Simulation summary

According to r2SCAN meta-GGA, tin at the antimony position (Sn(Sb)) in VSbO5 in C2/c (1 in 4) has a substitutional energy of 1.34 eV.